Fe3TaSe5 (space group Pc) by r2SCAN+rVV10 → volume per atom 23.7 Å3/atom
monoclinic RuFeCaSrO₆ (space group P2₁, #4) by r²SCAN → volume per atom 11.6 Å3/atom